With PBE0-D3(BJ) on r2SCAN+rVV10 geometries, we obtain for the reaction As-Se + NH3 → As-NH2 + H-Se of one molecule with one As-Se bond in amorphous As2Se3 (at one 2.5 Å bond picked as typical, with the attacked As bonded to 3 Se, and the leaving Se to 2 As at an angle of 88° to the bond) (remark: the same calculation in r2SCAN+rVV10 missed its lab check on reaction energies; a learned potential made the glass; the attacked bond doesn't fully break) an energy of the product minus that of the free molecule plus the empty glass of 1.08 eV.
Calculations on the reaction SiH3CH3* → SiH2CH3* + H* on Si-terminated IrSi(011) (axes b < a < c) precovered with 4.4 PF3 per nm² (1.57 nm² cell) with RPBE//rev-vdW-DF2 (remark: not checked against measurements) yield a reaction energy with each species adsorbed separately of 0.24 eV.
Calculations on the reaction Mo(N(CH3)2)3(NH3)* = Mo(N(CH3)2)3(NH2)* + H* on the β-Mo2N(001) surface terminated by Mo/N with optB88-vdW//rev-vdW-DF2 (remark: this method puts whole depositions too far uphill) yield a reaction energy with each species adsorbed separately of -0.95 eV.
With RPBE//r2SCAN+rVV10, we obtain for the reaction CH3* → CH2* + H* (decomposition of an adsorbed fragment; the group's H moves to a surface P atom that is three or more bonds from its site, and its C atom bonds to a surface In atom that is two bonds from its site) at two bonded surface atoms (In-CH3 and P-H) on otherwise clean InP(110) (1.47 nm² cell) (remark: not checked against measurements) an energy of reaction of 1.95 eV and a reaction energy to the product, at the best site found of 0.89 eV.
With RPBE//rev-vdW-DF2, we obtain for the decomposition of CH3F* into CH3* and F* over Ni/Si-terminated NiSi(010) (lattice constants ordered b < a < c) (remark: not checked against measurements) a reaction energy with each species adsorbed separately of -2.46 eV.
Calculations on SiHCl* → SiH* + Cl* on the Si/Ti-terminated C54-TiSi2(131) surface (lattice parameters a < b < c) with rev-vdW-DF2 (remark: not checked against measurements) yield a reaction energy with each species adsorbed separately of -0.63 eV.
Calculations on the surface reaction WO2(C2H5)Cl* + H* ⟶ WO2Cl* + C2H6* on the W(110) slab with RPBE//rev-vdW-DF2 (remark: this method puts whole depositions too far uphill) yield a reaction energy with each species adsorbed separately of 0.18 eV.
Calculations on the reaction AlCl3 → AlCl2* + Cl* (dissociative adsorption) on clean Ta(110) (surface cell area 1.23 nm²) with r2SCAN+rVV10 (remark: not checked against measurements) yield an energy of the product at the best site found, relative to the separated reactants of -3.68 eV.
Calculations on the reaction Si3H8* → SiH3SiH2SiH2* + H* on Si-terminated MnP-type RhSi(011) (axes b < a < c) precovered with 4.4 PF3 per nm² (1.58 nm² cell) with rev-vdW-DF2 (remark: not checked against measurements; it may split as it lands) yield a reaction energy with each species adsorbed separately of -0.45 eV.
With rev-vdW-DF2, we obtain for the reaction ZrHCpCl2* → ZrCpCl2* + H* on Al-terminated D023-ZrAl3(110) (remark: this method puts whole depositions too far uphill) a reaction energy with each species adsorbed separately of 0.18 eV.
Calculations on the elementary step Al(C2H5)3I* → Al(C2H5)3* + I* on the Al/Cu-terminated η2-CuAl(001) surface, with cell axes ordered b < c < a with RPBE//rev-vdW-DF2 (remark: this method puts whole depositions too far uphill) yield a reaction energy with each species adsorbed separately of -0.16 eV.
Calculations on the reaction Hf(CH3O)(MeCp)2* → Hf(CH3O)(MeCp)* + (MeCp)* on Hf/N-terminated HfN(100) with optB88-vdW//rev-vdW-DF2 (remark: this method puts whole depositions too far uphill) yield a reaction energy with each species adsorbed separately of -0.59 eV.
With r2SCAN+rVV10//rev-vdW-DF2, we obtain for the reaction Al(N(CH3)2)* + H* → Al* + HN(CH3)2* on Al-terminated NiAl(100) (remark: this method puts whole depositions too far uphill) a reaction energy with each species adsorbed separately of 0.19 eV.
With rev-vdW-DF2, we obtain for cyclo[CCHCH(O)CHCH]_ads → cyclo[CCCHCH(O)CH]_ads + H_ads at the iridium (100) surface (remark: not checked against measurements) a reaction energy with each species adsorbed separately of -0.09 eV.
Calculations on the reaction Al(CH3CH(CH2)CH3)2Cl* → Al(CH3CH(CH2)CH3)Cl* + CH3CH(CH2)CH3* on Al/Ru-terminated RuAl(110) with RPBE//rev-vdW-DF2 (remark: this method puts whole depositions too far uphill) yield a reaction energy with each species adsorbed separately of -0.24 eV.
With optB88-vdW//rev-vdW-DF2, we obtain for the reaction AlCpCl* → Al(Cp)* + Cl* on Al-terminated Ni2Al3(10-11) (remark: this method puts whole depositions too far uphill) a reaction energy with each species adsorbed separately of -0.14 eV.
With HSE06-D3(BJ)//r2SCAN+rVV10, we obtain for the reaction SH* → S* + H* (decomposition of an adsorbed fragment; the group's H moves to a surface As atom that is bonded to its site) at two bonded surface atoms (Ga-SH and As-H) on otherwise unpassivated GaAs(110) surface (surface cell area 1.35 nm²) (remark: not checked against measurements) an energy of reaction of 1.30 eV and a reaction energy to the product, at the best site found of 0.82 eV.
Calculations on the reaction BHF2* → BF2* + H* on Rh(100) with rev-vdW-DF2 (remark: not checked against measurements) yield a reaction energy with each species adsorbed separately of -1.15 eV.
With r2SCAN on r2SCAN+rVV10 geometries, we obtain for the reaction Zn-O + HF → Zn-F + H-O of one molecule with one Zn-O bond in amorphous Zn2SiO4 network (one 2.04 Å bond, chosen for its low-lying saddle point, between the attacked Zn (bonded to 5 O) and the leaving O (bonded to 1 Si and 2 Zn, at 104° and 125° to the bond)) (remark: the same calculation in r2SCAN+rVV10 missed its lab check on reaction energies; a learned potential made the glass; other bonds change too; the search is unsure in glasses with a metal; the molecule falls apart with no barrier) an energy of the product minus that of the free molecule plus the empty glass of -0.87 eV.
Calculations on the reaction Ga-O + HCl → Ga-Cl + H-O of one molecule with one Ga-O bond in amorphous Ga2O3 network (one representative bond, d(Ga–O) = 2.01 Å, forming ∠Ga–O–Ga = 107° and 131°, attacked Ga bound to 6 O, leaving O to 3 Ga) with rev-vdW-DF2 on r2SCAN+rVV10 geometries (remark: the same calculation in r2SCAN+rVV10 missed its lab check on reaction energies; a learned potential made the glass; other bonds change too; the search is unsure in glasses with a metal; the molecule falls apart with no barrier) yield an energy of the product minus that of the free molecule plus the empty glass of 1.10 eV.
Calculations on the reaction SnH3* → SnH2* + H* (decomposition of an adsorbed fragment; the group's H moves to a surface Si atom that is three or more bonds from its site, and its Sn atom bonds to a surface Si atom that is two bonds from its site) at the two atoms of one dimer (Si-SnH3 and Si-H) on otherwise bare Si(001)-(2×1) (surface cell area 2.36 nm²) with HSE06-D3(BJ)//r2SCAN+rVV10 (remark: not checked against measurements; a state with two lone dangling bonds may have a lower, spin-polarized form) yield an energy of reaction of -1.08 eV.
With RPBE//rev-vdW-DF2, we obtain for the reaction Al(C2H5)(acac)* → Al(acac)* + C2H5* on Al/Cu-terminated θ-CuAl2(101) (acac: acetylacetonate) (remark: this method puts whole depositions too far uphill) a reaction energy with each species adsorbed separately of 0.56 eV.
Calculations on the surface reaction HCOOH* → HCO* + OH* on the (0001) facet of Ru precovered with 2.5 acac nm⁻² (1.59 nm² cell, acac: acetylacetonate) with r2SCAN+rVV10//rev-vdW-DF2 (remark: not checked against measurements; an adsorbed state may be short-lived) yield a reaction energy with each species adsorbed separately of -0.95 eV.
Calculations on the reaction Ga(C2H5)3(g) → Ga(C2H5)2* + C2H5* (dissociative adsorption) at two atoms of one trimer (bare As and bare As) on clean InAs(111)B-(2×2) surface (surface cell area 1.92 nm²) with ωB97M-V//r2SCAN+rVV10 (remark: not checked against measurements; other bonds change too) yield an E_rxn (product vs. separated reactants) of -0.21 eV.